DFT results

formula; space group; functional; remark; E_form [eV/atom]; experiment
GaAl3As3Sb; Amm2, #38; DFT-PBEsol; -; -0.29; -
barium ruthenium phosphide (BaRu2P2); I4/mmm, #139; DFT (r2SCAN); -; -1.09; -
calcium gold phosphide (CaAu2P4); I4/mmm, #139; DFT-PBEsol; -; -0.23; -
Sr4Se2BrCl3; Cm, #8; DFT-PBEsol; -; -2.30; -
Rb2H2Te; C2/c; DFT-PBEsol; -; -0.60; -
tungsten vanadium nitride (WVN); C2/m, #12; DFT (r2SCAN); -; -0.55; -
Ag2CdSiS4; I-42m, #121; DFT-PBEsol; -; -0.47; -
Cs2H2SSe; Pm, #6; DFT (r2SCAN); -; -0.89; -
Sr-Mg-In-Zn compound SrMgInZn; R3m, #160; BEEF-vdW; -; -0.21; -
Si3Ge2Sn; I-4m2, #119; r2SCAN+rVV10; -; 0.07; -
ZrSiO4 (zirconium silicate); I41/amd, #141; DFT (r2SCAN); -; -3.47; formation enthalpy -2033.4 kJ/mol (zircon, 298 K)
Ta-Nb-W-V compound TaNb2W2V; Cmmm, #65; PET-OMAD-S (machine-learned potential); -; 0.01; -
Au-In-Sn compound AuInSn; P2/m, #10; optB86b-vdW; doubtful: it includes the strain energy of another functional's geometry; -0.09; -
Sc-Ru-Ga-Al compound Sc3RuGa2Al3; P-62m, #189; N12; -; -0.71; -
Ta-Rh-Ni-Cu compound TaRhNiCu; I-4m2, #119; r2SCAN-L; -; -0.33; -
Cs2TeS2; Cmc21, #36; DFT (LDA); doubtful: it includes the strain energy of another functional's geometry; -0.93; -
Nb4B2SnAs; P-6m2, #187; SevenNet-l3i5 (machine-learned potential); -; -0.53; -
Ti6GaO; R-3; rev-vdW-DF2; doubtful: it includes the strain energy of another functional's geometry; -0.88; -
Nb6CN2; P312, #149; BEEF-vdW; -; -0.80; -
MgScNO; Pmma, #51; DFT (LDA); doubtful: it includes the strain energy of another functional's geometry; -2.49; -
SrPd2GeP; I4mm; DFT (r2SCAN); -; -0.83; -
Ti4Ru4C3N; I4mm, #107; rSCAN; doubtful: it includes the strain energy of another functional's geometry; -0.76; -
cesium lutetium selenide (CsLuSe2); P63/mmc, #194; r2SCAN+D3(BJ)-ATM; -; -1.98; -
Ta5Al; Cmmm; hybrid DFT (HSE06); -; -0.11; -